Formula	Symmetry	System	Method	Q_B(Re, TS) from Bader charge analysis [e]	Re magnetic moment at the saddle point [μ_B]	Transition-state relaxation volume [Å³]	Closest Re-N contact in the saddle-point configuration [Å]	Closest Re-Ta contact in the saddle-point configuration [Å]
hexagonal tantalum nitride (TaN)	No. 189	rhenium hopping between interstitial positions	r2SCAN	-0.12	0	22.3	1.99	2.21